Simulation summary

When lead cadmium tin sulfide (Pb2Cd2SnS5) in R-3m is calculated with vdW-DF2, the calculated gap between filled and empty levels is 0.523 eV.
We ran hybrid DFT (HSE06) on the (001) surface of CdGa2GeO6 in C2/c (10.5 Å film) and found that its calculated smallest direct gap is 3.431 eV.
When a (11-20) slab of palladium nickel indium antimonide (PdNi2InSb) in P3m1 (film 8.4 angstroms in thickness) is calculated with hybrid DFT (HSE06), the density of states within about 0.2 eV of the Fermi level is 0.364 states/eV per atom.
When a tin substitutional on antimony (site 1 of 3) in SbTe in P-3m1 (1 of 24 replaced) is calculated with SevenNet-0+D3(BJ) (machine-learned potential), the substitution energy is -0.35 eV.
We ran PET-OMat-S (machine-learned potential) on hafnium niobium phosphide (HfNb2P) in Cmcm and found that its bulk modulus is 167 GPa.
We ran LAK on a (110) slab of MgHN in Ama2 (film 7.0 angstroms in thickness) (remark: doubtful: it includes the strain energy of another functional's geometry) and found that its surface energy is 1.09 J/m².
We ran DFT (PBEsol) on a (110)-cut slab of platinum silicide (PtSi) (about 8 Å thick, with germanium in place of the outermost silicon) and found that its calculated band gap is 0.00 eV.
When lithium silver indium chloride (Li2AgInCl6) in R3 is calculated with hybrid DFT (HSE06), the calculated widest gap near the Fermi level is 3.711 eV and the calculated gap between filled and empty levels is 3.711 eV.
When a neutral selenium-site vacancy (6-fold site) in a sheet of Bi2SSe2 (35-atom supercell, elemental reference states) is calculated with DFT (PBEsol), the formation energy is 1.94 eV.
When ordered LaPSe0.5S0.5 in Pnma is calculated with PET-OMAD-S+D3(BJ) (machine-learned potential), the formation energy is -1.53 eV per atom.
We ran DFT (PBEsol) on a palladium substitutional on copper in AgCu2PS4 in Pmn2_1 (1 of 8 replaced) and found that its calculated widest gap near the Fermi level is 0.852 eV and its calculated gap between filled and empty levels is 0.000 eV.
When intermetallic AuAg2In in I-4m2 is calculated with rVV10 (remark: doubtful: it includes the strain energy of another functional's geometry), the formation energy is -0.07 eV per atom.
We ran DFT (r2SCAN) on intermetallic Zr2NbRh in P4/mmm and found that its formation energy is -0.41 eV per atom.
When a tin substitutional on tungsten (next to 6 Te) in ordered W0.5Mo0.5S0.25Te1.75 in P3m1 (1 of 6 replaced) is calculated with rVV10, the substitution energy is 2.52 eV.
We ran HSE03 on a gold substitutional on silver (5-fold site) in intermetallic La2Ag3InAl4 in P-4m2 (1 of 12 replaced) and found that its density of states within about 0.4 eV of the Fermi level is 0.397 states/eV per atom.
We ran DFT (r2SCAN) on PtCu5 in P2/m and found that its shortest distance between two atoms is 2.494 Å.
We ran DFT (PBEsol) on CaMgZn2Al in I-4m2 (remark: without LO-TO splitting) and found that its highest zone-center phonon frequency is 278 cm⁻¹.
When a titanium substitutional on lutetium (8-fold site) in intermetallic Lu5Sn3 in P6_3/mcm (with 5% titanium) is calculated with DFT (PBEsol) (remark: doubtful), the largest spin moment on one atom is 0.831 μB.
We ran hybrid DFT (HSE06) on a (100)-cut slab of indium selenide (In8Se) (about 11 Å thick, with gallium in place of the outermost indium) and found that its calculated band gap is 0.00 eV.
We ran SOGGA on a (11-20) slab of hafnium titanium nitride (HfTiN) in P3m1 (film 12.4 angstroms in thickness) and found that its density of states within about 0.2 eV of the Fermi level is 0.796 states/eV per atom.
We ran hybrid DFT (HSE06) on a sheet of SrPb2O2Cl2 in C2/m (3 layers) and found that its ionization potential is 6.57 eV.
We ran DFT (PBEsol) on calcium magnesium nickel antimonide (Ca2MgNi4Sb3) in P-4m2 and found that its density of states within about 0.4 eV of the Fermi level is 0.547 states/eV per atom.
Experiment gives bulk Au4Al (P213) a band gap of 0 eV (a metal, no gap). When the (010) surface of Au4Al in Cmmm (4.9 Å film) is calculated with MS-B86bl, the calculated band gap is 0.00 eV.
We ran PBE0 on NaLiTiTeO6 in R3 (remark: doubtful: it includes the strain energy of another functional's geometry) and found that its energy of mixing from Na2TiTeO6 and Li2TiTeO6 in the R3 structure is 0.949 meV/atom.